zinc aluminum selenide (Pm) by r²SCAN+rVV10 => formation energy per atom -0.92 eV/atom
PbZnIn2Br6 (R-3) by r²SCAN+rVV10 => formation energy per atom -0.84 eV/atom
BaCu4Al8 (I4/mmm) by r²SCAN => formation energy per atom -0.21 eV/atom
BaCaCuGeSi2 (Fmmm) by r²SCAN => formation energy per atom -0.52 eV/atom